r2SCAN+U run on AlFeO6Rh2 in R3 finished: computed minimum direct band gap = 1.60 eV
DFT-HSE06 run on Cl4CuHg in P21/c finished: computed minimum direct band gap = 2.46 eV
DFT-HSE06 run on BaO6 in C2/c finished: computed minimum direct band gap = 1.29 eV
DFT-HSE06 run on BH3HgTe in I-4 finished: computed minimum direct band gap = 2.98 eV
DFT-r2SCAN run on BaCaSi in P4/nmm finished: computed minimum direct band gap = 0.21 eV
DFT-HSE06 run on CsBO2 in I4/mcm finished: computed minimum direct band gap = 6.21 eV
DFT-HSE06 run on Al2O6Te in P-31m finished: computed minimum direct band gap = 3.78 eV, density = 5.57 g/cc
r2SCAN+rVV10 run on Bi2InTe3 in C2/m finished: computed minimum direct band gap = 0.41 eV